Computed values

When an O atom (bonded to 2 Ga and 1 Zn; 2.77 Å from the defect) at an O vacancy holding two H (charge +2; as one H on metal and a hydroxyl; the missing O was bonded to 2 Ga and 2 Zn; nearest metals Ga at 1.8 Å, Zn at 2.2 Å, Ga at 2.3 Å, Zn at 2.5 Å and Ga at 3.2 Å) in a-GaZnO (Ga:Zn = 5:1) is calculated with r2SCAN meta-GGA (remark: not checked against measurements; a learned potential made the glass; without the cell's charged background, about 0.2 eV higher per unit of positive charge; with the core hole its sign may differ), the initial-state ΔBE(O 1s) vs. the O mean in the defect-free film is 0.45 eV and the initial-state O 1s core-level binding energy shift relative to the same atom in the defect-free structure is 0.06 eV.